First-principles data

compound  symmetry  method  ρλ along the worst axis [×10⁻¹⁶ Ω m²]
TaMo6  C2/m  r²SCAN  8.43
Ba2Au3In4Ge  P-4m2  r²SCAN  48.6
La2NiIr3  R-3m  r²SCAN  17.6
Y5MgAg4  P4/mmm  r²SCAN  16.9